Computed values

Q: What does r2SCAN give for monoclinic intermetallic Fe4Ni5Zn in C2/m?
A: The atomic volume is 11 Å^3/atom.

Task: estimate the r2SCAN result for tetragonal TaCr3Al24Ca16O64 in I-4.
Answer: net magnetization 0.0 μ_B/atom

Q: What does PBEsol give for the tetragonal lanthanum platinum germanide LaPtGe (110) surface in I41md?
A: The surface energy is 1.1 J m-2.

Task: estimate the r2SCAN result for triclinic ZnCu2SiSeS3 in P1 (elements: metals).
Answer: lowest antisite pair formation energy 0.26 eV

Task: estimate the HSE06 with spin-orbit coupling where it matters, averaged at 300 K, over all directions result for sulvanite NbCu3Se4.
Answer: average hole effective mass (HSE06) 0.73 m_0

Q: What does r2SCAN give for monoclinic dysprosium magnesium zirconium oxide Dy2MgZrO6 in P21/c (remark: 4f moments left out)?
A: The net magnetization is 0.0 μ_B/atom.

Q: What does r2SCAN+rVV10 give for monoclinic RuSb3O7 in C2?
A: The ΔH_f is -1.3 eV/atom.

Q: What does r2SCAN give for monoclinic YSb15O24 in Pm?
A: The net magnetization is 0.0 μ_B/atom.